Computed values

At the DFT (PBE) level, corundum vanadium trioxide [R-3c, #167] (+4.5% [11-20]/[1-100] shear strain) shows a net magnetization of 0.45 μB per atom.

At the DFT (PBE) level, Zn2CoTi [Fm-3m, #225] (in the unit cell of TiPdZn2) shows a net magnetization of 0.00 μB per atom.